Simulation summary

* CHOH(a) → HCO(a) + H(a) on the Ru(10-11) facet: harmonic transition-state theory on optB88-vdW//rev-vdW-DF2 (remark: the same calculation in rev-vdW-DF2 missed its lab check on barriers) log10(k_1/s⁻¹), forward step, T = 200 °C 8.0, log10(k_1/s⁻¹), forward step, T = 300 °C 8.9, log10(k_1/s⁻¹), forward step, T = 400 °C 9.6, log10(k_rev/s⁻¹) at 300 °C, per site at unit coverages -0.6
* elementary step SiH2CH3* + * → SiHCH3* + H* on NbSi2(10-12) with Si termination: harmonic transition-state theory on rev-vdW-DF2 (remark: this method missed its lab check on barriers; further bonds break past the saddle) log10(k_1/s⁻¹), forward step, T = 200 °C 13.0, log10(k_1/s⁻¹), forward step, T = 300 °C 13.0, log10(k_1/s⁻¹), forward step, T = 400 °C 13.0, log10(k_rev/s⁻¹) at 300 °C, per site at unit coverages 9.6
* the reaction TiCpCl3* → Ti(cyclo[CCHCHCHCH])Cl3* + H* on Si-terminated TiSi(210) (axes b < c < a): harmonic transition-state theory on RPBE//rev-vdW-DF2 (remark: the barrier may be too low, as DFT didn't follow the whole path) log10(k_1/s⁻¹), forward step, T = 200 °C 1.7, log10(k_1/s⁻¹), forward step, T = 300 °C 3.6, log10(k_1/s⁻¹), forward step, T = 400 °C 5.0, common logarithm of the reaction probability per molecule striking the surface from the gas at 300 °C -12.8
* ring-opening step cyclo[CCCH2CH2CHCCH2CH]* -> CCH2CH2CHCCH2CHC* on the Ir(211) surface: harmonic transition-state theory on r2SCAN+rVV10//rev-vdW-DF2 (remark: the same calculation in rev-vdW-DF2 missed its lab check on barriers) log10(k_1/s⁻¹), forward step, T = 200 °C 4.2, log10(k_1/s⁻¹), forward step, T = 300 °C 5.8, log10(k_1/s⁻¹), forward step, T = 400 °C 6.9, lg(k_rev/s⁻¹) at 300 °C 2.8
* reaction BCl* + H* → HCl* + B* on Mo(321): harmonic transition-state theory on RPBE//rev-vdW-DF2 (remark: only an estimate, as no saddle converged) log10 k_fwd (s⁻¹ per site, unit coverages) at 200 °C -17.5, log10 k_fwd (s⁻¹ per site, unit coverages) at 300 °C -12.0, log10 k_fwd (s⁻¹ per site, unit coverages) at 400 °C -8.2, log10(k_rev/s⁻¹) at 300 °C, per site at unit coverages 4.7
* SiH2F* → SiH2* + F* step on the Si-terminated PtSi(011) slab (axes b < a < c): harmonic transition-state theory on optB88-vdW//rev-vdW-DF2 (remark: the same calculation in rev-vdW-DF2 missed its lab check on barriers) log10(k_1/s⁻¹), forward step, T = 200 °C 5.7, log10(k_1/s⁻¹), forward step, T = 300 °C 6.8, log10(k_1/s⁻¹), forward step, T = 400 °C 7.6, log10(k_rev/s⁻¹) at 300 °C, per site at unit coverages 4.9
* the reaction SiN(CH3)2* + H* → HN(CH3)2* + Si* on Si-terminated MnP-type RhSi(011) (axes b < a < c): harmonic transition-state theory on RPBE//rev-vdW-DF2 (remark: only an estimate, as no saddle converged) log10 k_fwd (s⁻¹ per site, unit coverages) at 200 °C 7.0, log10 k_fwd (s⁻¹ per site, unit coverages) at 300 °C 8.1, log10 k_fwd (s⁻¹ per site, unit coverages) at 400 °C 8.9, log10(k_rev/s⁻¹) at 300 °C, per site at unit coverages 4.0
* CH3OH(ads) → CH3(ads) + OH(ads) on Si-terminated t-WSi2(112): harmonic transition-state theory on r2SCAN+rVV10//rev-vdW-DF2 (remark: the same calculation in rev-vdW-DF2 missed its lab check on barriers; a structure isn't fully relaxed) log10(k_1/s⁻¹), forward step, T = 200 °C 6.3, log10(k_1/s⁻¹), forward step, T = 300 °C 7.6, log10(k_1/s⁻¹), forward step, T = 400 °C 8.6, log10(k_rev/s⁻¹) at 300 °C, per site at unit coverages -14.7, common logarithm of the reaction probability per molecule striking the surface from the gas at 300 °C -1.5
* the reaction TiCpCl2* + AlH3Cl* → TiHCpCl2* + AlH2Cl* on Al-terminated Al3Ti(110): harmonic transition-state theory on rev-vdW-DF2 (remark: this method missed its lab check on barriers; only an estimate, as no saddle converged) log10 k_fwd (s⁻¹ per site, unit coverages) at 200 °C 10.1, log10 k_fwd (s⁻¹ per site, unit coverages) at 300 °C 10.7, log10 k_fwd (s⁻¹ per site, unit coverages) at 400 °C 11.0, log10(k_rev/s⁻¹) at 300 °C, per site at unit coverages 9.0
* reaction TiCpCl3* + H* → TiCl3* + CpH* on N/Ti-terminated TiN(100): harmonic transition-state theory on rev-vdW-DF2 (remark: this method missed its lab check on barriers; the saddle is only one stage's, and another may be higher; a lower minimum lies just before the saddle; DFT didn't follow the whole path) log10 k_fwd (s⁻¹ per site, unit coverages) at 200 °C 11.6, log10 k_fwd (s⁻¹ per site, unit coverages) at 300 °C 11.6, log10 k_fwd (s⁻¹ per site, unit coverages) at 400 °C 11.7
* elementary step SiClF* + * → SiF* + Cl* on Mo3Si(110) with Si termination: harmonic transition-state theory on r2SCAN+rVV10//rev-vdW-DF2 (remark: the same calculation in rev-vdW-DF2 missed its lab check on barriers) log10(k_1/s⁻¹), forward step, T = 200 °C 7.9, log10(k_1/s⁻¹), forward step, T = 300 °C 8.7, log10(k_1/s⁻¹), forward step, T = 400 °C 9.3, log10(k_rev/s⁻¹) at 300 °C, per site at unit coverages 9.2
* the reaction C2H6* → C2H5* + H* on Ru/Si-terminated CsCl-type RuSi(110): harmonic transition-state theory on optB88-vdW//rev-vdW-DF2 (remark: the same calculation in rev-vdW-DF2 missed its lab check on barriers) log10(k_1/s⁻¹), forward step, T = 200 °C 1.0, log10(k_1/s⁻¹), forward step, T = 300 °C 2.8, log10(k_1/s⁻¹), forward step, T = 400 °C 4.1, log10(k_rev/s⁻¹) at 300 °C, per site at unit coverages 7.3, common logarithm of the reaction probability per molecule striking the surface from the gas at 300 °C -8.9